Calculated properties

## PdB2SiO6 in R-3
GAM results
DOS near EF (about ±0.2 eV): 0.995 states/eV per atom

## monoclinic In5BN5Sb in Cm
SevenNet-0 (machine-learned potential) results
remark: doubtful: the cells may differ in a second way, such as a distortion that only some of them made, so their differences needn't come from the stated change
cell volume per atom: 16.9 Å³/atom

## tetragonal Mg2CdZn2S5 in I-4m2
HSE results
theoretical electronic band gap: 3.46 eV

## Cu6AuSn in P-6m2
GGA-PBEsol results
remark: without LO-TO splitting
highest optical phonon frequency at Γ: 224 cm⁻¹